First-principles data

Formula & Symmetry & System & Functional & Remark & Formation energy [eV] \\
\hline
Ag₂Cu₃NiSn₂ & #25 & neutral Ni-on-Ag antisite defect, 32-atom supercell, elemental reference states & BLYP & doubtful: it includes the strain energy of another functional's geometry & -0.87 \\
Ni₅Ga₂Si & #139 & neutral vacant Si site, 32-atom supercell, elemental reference states & BEEF-vdW & doubtful: it includes the strain energy of another functional's geometry & 2.72 \\
Nb₇Rh & #166 & neutral vacant Nb site (site 2 of 3), supercell of 32 atoms, under rhodium-rich conditions & PBEsol & - & 2.61 \\
HfV₈Mo₃ & #156 & neutral vacant Mo site (next to 4 Mo and 12 V), 36-atom supercell, elemental reference states & HSE06 & doubtful: it includes the strain energy of another functional's geometry & 6.18 \\
NbCoTe₂ & #156 & neutral Nb-on-Te antisite defect (4-fold site), 36-atom supercell, elemental reference states & r2SCAN+rVV10 & - & 4.32 \\
Tl₃BO₃ & #176 & neutral vacant Tl site, 28-atom supercell, elemental reference states & r2SCAN+rVV10 & doubtful: it includes the strain energy of another functional's geometry & 1.87 \\
Co₅PdNi₆ & #65 & neutral vacant Co site (site 2 of 3), 36-atom supercell, elemental reference states & HSE06 & doubtful: it includes the strain energy of another functional's geometry & 1.53 \\
In3Al2P4Sb & Cm & neutral In-on-Al antisite (next to 3 P and 1 Sb), 30-atom cell, from the pure elements & PBEsol & - & 0.25 \\
MnNi5P & P4/mmm & neutral P vacancy, 28-atom cell, from the pure elements & HSE06 & doubtful: it includes the strain energy of another functional's geometry & 3.87 \\
Y2Sc5GaN8 & C222 & neutral Sc vacancy (site 1 of 4), 32-atom cell, from the pure elements & HSE06 & doubtful: it includes the strain energy of another functional's geometry & 10.22 \\
Pd₆CuZn₂ & #69 & neutral Cu-on-Pd antisite defect (next to 2 Cu, 8 Pd and 2 Zn), 27-atom supercell, elemental reference states & PET-OMat-S (machine-learned potential) & - & 0.21 \\
Ga₈NAs₇ & #146 & neutral vacant Ga site (site 3 of 4), 32-atom supercell, elemental reference states & PBEsol & - & 1.52 \\
FeCo₆P₄ & #187 & neutral vacant Co site (4-fold site), 33-atom supercell, elemental reference states & r2SCAN & not the ground state; doubtful: it includes the strain energy of another functional's geometry & 0.80 \\
TiTaC₂ & #123 & neutral vacant Ti site, 32-atom supercell, elemental reference states & PBEsol & - & 6.75 \\
La₂RhPtP₂ & #156 & neutral vacant La site, 54-atom supercell, elemental reference states & LDA & doubtful: it includes the strain energy of another functional's geometry & 5.46 \\
Ca₂FeSbO₆ & #14 & neutral Fe-on-Ca antisite defect, 40-atom supercell, elemental reference states & PBEsol & not the ground state & 5.53 \\
InGaAl₄As₆ & #8 & neutral vacant As site (site 2 of 6), 36-atom supercell, elemental reference states & r2SCAN & - & 3.85 \\
Fr₂AlSb₂ & #15 & neutral vacant Al site, 30-atom supercell, elemental reference states & PBEsol & doubtful: it relaxed to a cell whose proportions differ from the given one's by over 8% & 0.55 \\
Zn₃InAlSe₆ & #146 & neutral vacant Se site (next to 1 Al, 1 In and 1 Zn), 33-atom supercell, elemental reference states & r2SCAN & - & 2.64 \\
ZrGe & #63 & neutral vacant Zr site, supercell of 24 atoms, under zirconium-rich conditions & HSE06 & doubtful: it includes the strain energy of another functional's geometry & 2.94 \\
Ta7Mo & P-1 & neutral C interstitial, 32-atom cell, Ta-rich & HSE06 & doubtful: it includes the strain energy of another functional's geometry & -1.60 \\
Mg₃La₄Zn & #123 & neutral vacant Zn site, 32-atom supercell, elemental reference states & SG4 & doubtful: it includes the strain energy of another functional's geometry & 1.37 \\
GeSiC₃ & #8 & neutral vacant Ge site (site 2 of 2), 50-atom supercell, elemental reference states & HSE06 & doubtful: it includes the strain energy of another functional's geometry & 0.45 \\
SrRh₂SiGe & #107 & neutral vacant Rh site, 25-atom supercell, elemental reference states & PBEsol & - & 2.43 \\